formula & symmetry & functional & effective DOS N$_v$ (T = 300 K) [per cm³] & splitting between the top valence band and the next same-spin band [eV] & energy spacing ΔE between the α- and β-spin valence-band tops [eV] \\
\hline
HgTiVI$_6$ & P312 & r2SCAN+U+rVV10 & 5e+18 & 0.57 & 0.02 \\
CuC$_{10}$N$_2$H$_8$Br$_4$ & P$\bar{1}$ & r2SCAN+rVV10 & 6.3e+20 & 0.66 & 0.64 \\